Relaxed structures from a DFT study of the aqueous cleavage of the Si-O bond of SiF3-OSiH3 (a cluster model of SiO2) by OH⁻; 4 further explicit waters

They can include metastable forms and fragments. Learned potentials proposed many of the starting structures.

The reactants' complex (3 F, 12 H, 6 O and 2 Si atoms, charge -1, singlet), relaxed in B3LYP-D4 in a continuum of water:
23
pbc="F F F"
F 0.184 -2.459 -0.19
Si 1.573 -1.702 -0.132
F 2.31 -2.293 1.152
F 2.471 -2.208 -1.342
O 1.501 -0.128 -0.001
Si 1.528 1.349 -0.774
O 0.178 -0.926 -2.545
O -2.21 -0.285 -1.447
O -0.236 -1.095 2.695
O -0.735 2.33 1.887
O -1.898 0.124 1.064
H 2.379 1.246 -1.979
H 0.159 1.763 -1.128
H 2.127 2.3 0.186
H 0.363 -0.319 -3.275
H -2.093 -0.106 -0.435
H -2.575 0.534 -1.811
H -0.882 -0.639 2.063
H 0.457 -0.437 2.849
H -0.712 -0.652 -2.197
H -1.188 1.483 1.563
H -2.775 0.097 1.473
H 0.073 2.022 2.323

The products' complex (3 F, 12 H, 6 O and 2 Si atoms, charge -1, singlet), relaxed in B3LYP-D4 in a continuum of water:
23
pbc="F F F"
F -0.116 1.057 2.509
Si -1.281 1.007 1.283
F -2.466 1.009 0.002
F -0.634 2.361 0.611
O 1.906 -0.888 0.832
Si 2.92 0.243 1.485
O -0.684 -0.464 0.783
O 1.741 -1.746 -1.792
O -1.044 -1.548 -1.682
O -2.487 1.174 2.42
O -1.894 0.937 -2.662
H 2.624 1.605 0.974
H 4.288 -0.149 1.07
H 2.85 0.257 2.968
H -0.97 -0.834 -0.093
H 2.064 -2.658 -1.851
H 0.916 -0.728 0.889
H 1.909 -1.474 -0.859
H -1.304 -0.75 -2.193
H -3.378 1.201 2.042
H -2.713 0.948 -3.179
H -0.073 -1.645 -1.82
H -2.176 1.085 -1.734

An intermediate (3 F, 12 H, 6 O and 2 Si atoms, charge -1, singlet), relaxed in B3LYP-D4 in a continuum of water:
23
pbc="F F F"
F -0.997 -0.376 2.087
Si -1.779 0.065 0.615
F -3.211 0.001 1.419
F -2.632 0.499 -0.802
O -1.203 -1.322 -0.096
Si -1.299 -1.977 -1.602
O 1.761 -0.672 1.89
O -0.934 1.496 0.528
O 2.359 -0.458 -0.796
O 0.722 1.572 -1.663
O 1.132 1.986 2.297
H -0.449 -3.193 -1.599
H -2.692 -2.369 -1.935
H -0.795 -1.046 -2.641
H 0.793 -0.787 1.951
H 2.197 -1.245 -1.338
H -0.256 1.661 1.227
H 1.526 1.085 2.197
H 1.766 0.242 -1.168
H 0.066 1.603 -0.925
H 0.208 1.306 -2.441
H 1.763 2.588 1.873
H 1.953 -0.66 0.921

An intermediate (3 F, 12 H, 6 O and 2 Si atoms, charge -1, singlet), relaxed in B3LYP-D4 in a continuum of water:
23
pbc="F F F"
F 0.828 -0.248 -2.167
Si -0.642 0.119 -1.409
F -0.869 1.499 -2.367
F -1.459 -0.847 -2.56
O 0.226 0.991 -0.163
Si -0.301 2.052 0.965
O -2.128 0.313 -0.505
O -2.18 -1.357 1.58
O 2.904 0.555 -0.091
O -0.325 -1.538 -0.423
O 2.191 -2.039 0.284
H 0.907 2.701 1.543
H -1.03 1.395 2.081
H -1.168 3.119 0.402
H -2.909 0.138 -1.047
H -2.326 -0.626 0.922
H 3.213 1.004 0.709
H -1.855 -0.914 2.378
H 1.938 0.776 -0.159
H -0.868 -1.62 0.399
H 2.635 -2.604 -0.367
H 2.592 -1.14 0.167
H 0.626 -1.73 -0.172

An intermediate (3 F, 12 H, 6 O and 2 Si atoms, charge -1, singlet), relaxed in B3LYP-D4 in a continuum of water:
23
pbc="F F F"
F -0.623 0.768 -2.545
Si -1.194 0.104 -1.059
F -2.255 1.468 -0.915
F -2.403 -0.744 -1.952
O 0.081 1.058 -0.185
Si 0.061 2.688 0.044
O -1.843 -0.529 0.472
O -0.323 -1.525 2.332
O 1.615 -0.223 1.303
O -0.093 -1.26 -1.178
O 2.419 -1.72 -0.638
H 1.39 3.045 0.61
H -0.968 3.122 1.023
H -0.121 3.449 -1.215
H -2.502 0.071 0.847
H -0.274 -2.484 2.204
H 0.937 -0.818 1.803
H -0.957 -1.182 1.616
H 0.982 0.353 0.674
H -0.511 -1.992 -1.649
H 3.006 -1.263 -1.26
H 2.094 -0.83 0.64
H 1.482 -1.557 -0.971

An intermediate (3 F, 12 H, 6 O and 2 Si atoms, charge -1, singlet), relaxed in B3LYP-D4 in a continuum of water:
23
pbc="F F F"
F 0.079 0.653 -2.586
Si -0.971 0.075 -1.39
F -1.817 1.567 -1.448
F -2.001 -0.613 -2.543
O 0.196 1.106 -0.113
Si 0.02 2.743 0.209
O -1.931 -0.438 -0.024
O -0.845 -1.506 2.186
O 1.519 -0.27 1.612
O 0.058 -1.303 -1.195
O 2.663 -1.423 -0.61
H -1.273 3.038 0.864
H 0.175 3.521 -1.036
H 1.119 3.078 1.146
H -2.657 0.169 0.176
H -0.921 -2.467 2.094
H 0.767 -0.848 1.896
H -1.291 -1.129 1.376
H 0.735 0.559 0.565
H -0.311 -1.952 -0.581
H 1.716 -1.395 -0.922
H 2.052 -0.809 0.982
H 2.92 -2.356 -0.657

An intermediate (3 F, 12 H, 6 O and 2 Si atoms, charge -1, singlet), relaxed in B3LYP-D4 in a continuum of water:
23
pbc="F F F"
F -0.116 1.736 2.434
Si -0.745 1.327 0.988
F -2.194 2.085 1.389
F -1.5 -0.125 0.941
O -0.556 2.199 -0.389
Si -1.419 3.341 -1.218
O 1.336 -0.521 -1.643
O 1.484 -2.73 -0.397
O -1.16 -2.83 -0.206
O 0.834 0.519 0.631
O 1.667 -1.565 1.855
H -2.751 2.815 -1.6
H -1.582 4.567 -0.402
H -0.643 3.658 -2.438
H 0.562 -0.562 -2.224
H 2.06 -3.458 -0.669
H 1.435 -1.471 -1.237
H -1.325 -1.947 0.161
H -0.162 -2.869 -0.3
H 0.988 0.189 -0.334
H 1.135 -0.266 1.226
H 1.644 -2.133 0.987
H 1.008 -1.959 2.445
